Simulation summary

| compound | symmetry | functional | maximum thickness-shear mode (TSM) coupling k² [%] | highest e31,f of a substrate-clamped film [C m⁻²] | maximum piezoelectric energy-harvesting FOM (e31,f)²/(ε_0ε_r) [GPa] |
|---|---|---|---|---|---|
| PtLaSb | F-43m, #216 | r2SCAN | 1.4 | 0.37 | 0.7 |
| half-Heusler RuVSb | - | r2SCAN | 24.0 | 3.58 | 26.6 |